DFT results

compound & case & theory & remark & formation energy with Fermi level in mid gap [eV] & most stable charge with Fermi level in mid gap [e] \\
\hline
2H-tungsten(IV) selenide & ruthenium-for-tungsten substitution, chemical potentials referenced to the elemental phases & rev-vdW-DF2 with HSE06 band edges & not checked against measurements & 1.98 & 0.00 \\